First-principles data

r2SCAN+rVV10//rev-vdW-DF2 predicts that the reaction Rh(Me-amd)(CO)2* → Rh(Me-amd)(CO)* + CO* on Rh(111) precovered with 10.2 H per nm² (1.57 nm² cell, Me-amd: N,N'-dimethylacetamidinate) (remark: the same calculation in rev-vdW-DF2 missed its lab check on clean surfaces' barriers; a ligand is bound by another atom than usual; the slab's lower magnetic state isn't used) has an activation barrier from the adsorbed reactant of 0.20 eV.
optB88-vdW//rev-vdW-DF2 predicts that the reaction MoO2Br2* → MoOBr2* + O* on Mo(321) precovered with 16.2 B per nm² (1.11 nm² cell) (remark: the same calculation in rev-vdW-DF2 missed its lab check on clean surfaces' barriers; it may split as it lands; the barrier may be too high, as the path starts above the reactants' lowest state; the surface itself rearranges; the layer rearranges into a higher form than its reference, and a lower one may exist; the search may have missed a lower arrangement of the layer; a lower path, on which other bonds change too, may exist; further bonds break past the saddle) has an activation barrier from the adsorbed reactant of 0.98 eV.
optB88-vdW//rev-vdW-DF2 predicts that the reaction IrF6* → IrF5* + F* on Ir(111) precovered with 21.3 B per nm² (1.03 nm² cell) (remark: the same calculation in rev-vdW-DF2 missed its lab check on clean surfaces' barriers; the surface itself rearranges; an adsorbed state may be short-lived; the search may have missed a lower arrangement of the layer) has an activation barrier from the adsorbed reactant of 0.06 eV.
r2SCAN+rVV10//rev-vdW-DF2 predicts that HfNBr* dissociation to HfBr* and N* on HfN(100) with mixed Hf/N termination (remark: the same calculation in rev-vdW-DF2 missed its lab check) has an activation barrier from the adsorbed reactant of 3.37 eV.
optB88-vdW//rev-vdW-DF2 gives the reaction Ru(CH3C(O)CHC(CH2)O)(acac)2* → Ru(acac)2* + CH3C(O)CHC(CH2)O* on Al/Ru-terminated RuAl(110) (acac: acetylacetonate) (remark: the same calculation in rev-vdW-DF2 missed its lab check; a much lower path may exist; the saddle is mainly another motion than the bond's breaking) an activation barrier from the adsorbed reactant of 1.28 eV.
r2SCAN+rVV10//rev-vdW-DF2 gives the reaction CH3CH(CH3)OH* → CH3CH(CH3)O* + H* on Ru(0001) precovered with 3.1 Me-amd per nm² (1.59 nm² cell, Me-amd: N,N'-dimethylacetamidinate) (remark: the same calculation in rev-vdW-DF2 missed its lab check on clean surfaces' barriers) an activation barrier from the adsorbed reactant of 0.59 eV and an energy of the transition state relative to the gas-phase reactant of 0.13 eV.
r2SCAN+rVV10//rev-vdW-DF2 gives the reaction SiH3Cl* → SiH2Cl* + H* on Ni/Si-terminated NiSi(111) with 1.9 dmap (1-dimethylamino-2-propoxide) per nm² preadsorbed (1.54 nm² cell, dmap: 1-dimethylamino-2-propoxide) (remark: the same calculation in rev-vdW-DF2 missed its lab check on clean surfaces' barriers; the layer has a lower arrangement that the search missed) an activation barrier from the adsorbed reactant of 0.18 eV and an energy of the transition state relative to the gas-phase reactant of -0.67 eV.
rev-vdW-DF2 gives the reaction Zr(CH3O)(MeCp)2(CH3)* → Zr(MeCp)2(CH3)* + CH3O* on Al-terminated D023-ZrAl3(110) (remark: this method missed its lab check; the barrier may be too low, as DFT didn't follow the whole path) an activation barrier from the adsorbed reactant of 0.91 eV and an energy of the transition state relative to the gas-phase reactant of -0.40 eV.
r2SCAN+rVV10//rev-vdW-DF2 predicts that the reaction CF3C(O)CHC(CF)O* → CF2C(O)CHC(CF)O* + F* on Al/Cu-terminated θ-CuAl2(101) (remark: the same calculation in rev-vdW-DF2 missed its lab check) has an activation barrier from the adsorbed reactant of 0.71 eV.